First-principles data

a cluster of 3 Co atoms on α-cristobalite SiO2(101) with 4.9 surface Cl per nm² (lowest form found, unreacted with the surface) was studied in rev-vdW-DF2 (remark: the same calculation in r2SCAN+rVV10 missed its lab check; may include a change of the surface itself; rests on an intact structure that is metastable against reacting with the surface; a cluster reacted with the surface in this method; the flat form may be barely stable, or a saddle), where its energy per atom relative to the bulk metal equals 3.07 eV and its mean adsorption energy per atom relative to free atoms (positive = exothermic) equals 2.10 eV.

a 4-atom Mg cluster on bare Si(100), with buckled dimers (p(2×2)) (lowest form found, unreacted with the surface) was studied in rev-vdW-DF2 (remark: the same calculation in r2SCAN+rVV10 missed its lab check), where its energy per atom relative to the bulk metal equals -0.37 eV, its mean adsorption energy per atom relative to free atoms (positive = exothermic) equals 1.74 eV and its E_2 + E_2 − EN (adsorbed clusters, N the total number of atoms) equals 0.72 eV.

a 2-atom Co cluster on bare Ge(100), with buckled dimers (p(2×2)) (lowest form found, including any reaction with the surface) was studied in r²SCAN+rVV10 (remark: this method missed its lab check; an atom lies within the surface; it reacts with the surface, and a lower structure may well be missing; the reference is hcp Co, though this method puts fcc lower), where its energy per atom relative to the bulk metal equals 0.80 eV.

a 4-atom zinc cluster on the bare (0001) face of β-Si3N4 (lowest form found, unreacted with the surface) was studied in r²SCAN+rVV10 (remark: this method missed its lab check; the surface is metastable, as it has a lower form), where its energy per atom relative to the bulk metal equals -0.36 eV, its mean adsorption energy per atom relative to free atoms (positive = exothermic) equals 2.05 eV and its E_2 + E_2 − EN (adsorbed clusters, N the total number of atoms) equals 0.87 eV.

Within DFT-PBEsol, a 4-atom Ru cluster on hydroxylated monoclinic HfO2(-111), with 2.3 terminal OH and 2.3 bridging OH per nm² (lowest form found, unreacted with the surface) (remark: the same calculation in r2SCAN+rVV10 missed its lab check; rests on an intact structure that is metastable against reacting with the surface) is found to have an energy per atom relative to the bulk metal of 3.10 eV, a mean adsorption energy per atom relative to free atoms (positive = exothermic) of 4.67 eV and an E_2 + E_2 − EN (adsorbed clusters, N the total number of atoms) of 3.16 eV.

a 3-atom W cluster on bare InP(110) (lowest form found, including any reaction with the surface) was studied in DFT-PBEsol (remark: the same calculation in r2SCAN+rVV10 missed its lab check; may include a change of the surface itself; an atom lies within the surface; the lowest form lies wholly beneath the top layer; it reacts with the surface, and a lower structure may well be missing), where its energy per atom relative to the bulk metal equals 1.69 eV and its mean adsorption energy per atom relative to free atoms (positive = exothermic) equals 7.46 eV.

Within DFT-PBEsol, Fe_3 cluster supported on a MoTe2 monolayer (lowest form found, unreacted with the surface) (remark: the same calculation in r2SCAN+rVV10 missed its lab check; an atom lies within the surface; rests on an intact structure that is metastable against reacting with the surface) is found to have an energy per atom relative to the bulk metal of 2.13 eV and a mean adsorption energy per atom relative to free atoms (positive = exothermic) of 3.53 eV.

Within r²SCAN+rVV10, a 6-atom Mo cluster on bare IrO2(110) (lowest form found, unreacted with the surface) (remark: this method missed its lab check; a larger cell may hold a lower, longer shape; rests on an intact structure that is metastable against reacting with the surface; the thin slab distorts) is found to have an energy per atom relative to the bulk metal of 0.71 eV, a mean adsorption energy per atom relative to free atoms (positive = exothermic) of 5.27 eV, an E_4 + E_2 − EN (adsorbed clusters, N the total number of atoms) of -0.84 eV and an E_3 + E_3 − EN (adsorbed clusters, N the total number of atoms) of -0.85 eV.

an adsorbed Zn6 cluster on the basal plane of monolayer 1T-SnS2 (lowest form found, unreacted with the surface) was studied in rev-vdW-DF2 (remark: the same calculation in r2SCAN+rVV10 missed its lab check), where its energy per atom relative to the bulk metal equals 0.45 eV, its mean adsorption energy per atom relative to free atoms (positive = exothermic) equals 0.65 eV, its E_4 + E_2 − EN (adsorbed clusters, N the total number of atoms) equals 0.08 eV and its E_3 + E_3 − EN (adsorbed clusters, N the total number of atoms) equals 0.23 eV.

molybdenum cluster (n = 5) on a bare monoclinic-phase ZrO2(-111) substrate (lowest form found, unreacted with the surface) was studied in r²SCAN+rVV10 (remark: this method missed its lab check), where its energy per atom relative to the bulk metal equals 2.41 eV, its mean adsorption energy per atom relative to free atoms (positive = exothermic) equals 3.58 eV and its E_3 + E_2 − EN (adsorbed clusters, N the total number of atoms) equals 3.21 eV.

Au_6 cluster on TiN(111) with F at 100% of the next-layer N sites (lowest form found, unreacted with the surface) was studied in RPBE (remark: the same calculation in r2SCAN+rVV10 missed its lab check; a larger cell may hold a lower, longer shape; an idealized termination), where its energy per atom relative to the bulk metal equals 0.78 eV and its mean adsorption energy per atom relative to free atoms (positive = exothermic) equals 1.68 eV.

Within RPBE, a 2-atom Pd cluster on Ag(111) (lowest form found, unreacted with the surface) (remark: the same calculation in r2SCAN+rVV10 missed its lab check; this method wrongly makes the bulk metal magnetic) is found to have an energy per atom relative to the bulk metal of 0.87 eV.